Simulation summary

MACE-MPA-0 (machine-learned potential) run on KBiSn2O6 [R3] finished: B_0 = 102 GPa
GGA-PBEsol run on AgCu2 [Cmcm] finished: B_0 = 143 GPa
HSE run on AuInSTe [R3m] finished: B_0 = 23 GPa
r²SCAN run on Nb2MoRu [P4/mmm] finished: B_0 = 239 GPa